{"formula": "SnGe", "sg": "R-3m, No. 166", "xc": "MS1", "density of states N(E) averaged over approximately EF ± 0.4 eV [states/eV per atom]": 0.115}
{"formula": "MgLa4Zn3", "sg": "Pmmm, No. 47", "case": "point defect Sr(La) (next to 6 La, 2 Mg and 6 Zn), 1 of 16 replaced", "xc": "HSE06 hybrid DFT", "density of states N(E) averaged over approximately EF ± 0.4 eV [states/eV per atom]": 0.813}
{"formula": "V3W5", "sg": "Im-3m, No. 229", "case": "point defect Hf(V), 1 of 12 replaced", "xc": "r2SCAN+SOC", "density of states N(E) averaged over approximately EF ± 0.4 eV [states/eV per atom]": 0.663}
{"formula": "Ti3Ga", "sg": "Pm-3n", "case": "Al substituting for Ga, 1 in 8", "xc": "r2SCAN+D3(BJ)", "density of states N(E) averaged over approximately EF ± 0.4 eV [states/eV per atom]": 1.233}